Simulation summary

crystal, system, functional, remark, result
"hydroxylated m-HfO₂(001) [7.6 bridging OH nm⁻², 5.7 OH nm⁻² → F]", 1.05 nm² surface cell, r2SCAN+rVV10, from a provisional projection, mean ICOHP of the intact back bonds to O before the modification (surface Hf bonded to 1 F of the added atoms) -4.76 eV; mean ICOHP of the intact back bonds to O after the modification (surface Hf bonded to 1 F of the added atoms) -4.78 eV
"a rearranged form of amorphous InGaZnO4 with OH, after adsorbing 3.4 HCl per nm²", 1.16 nm² cell, r2SCAN+rVV10, "a rebuilt layer, which a real surface needn't reach; from a provisional projection; one patch of a glass that a learned potential made", mean ICOHP of the intact back bonds to O before the modification (surface Ga bonded to 1 Cl of the added atoms) -5.99 eV; mean ICOHP of the intact back bonds to O after the modification (surface Ga bonded to 1 Cl of the added atoms) -5.24 eV
"α-cristobalite SiO2(101) with 4.9 single silanols per nm², after replacing 2.5 OH per nm² by Cl", 1.63 nm² cell, r2SCAN+rVV10, from a provisional projection, mean ICOHP of the intact back bonds to O before the modification (surface Si bonded to 1 Cl of the added atoms) -8.98 eV; mean ICOHP of the intact back bonds to O after the modification (surface Si bonded to 1 Cl of the added atoms) -8.90 eV
"HCl/anatase-TiO₂(101) (coverage 0.9 nm⁻², clean starting surface)", 1.16 nm² surface cell, r2SCAN+rVV10, from a provisional projection, mean ICOHP of the intact back bonds to O before the modification (surface Ti bonded to 1 Cl of the added atoms) -4.78 eV; mean ICOHP of the intact back bonds to O after the modification (surface Ti bonded to 1 Cl of the added atoms) -3.95 eV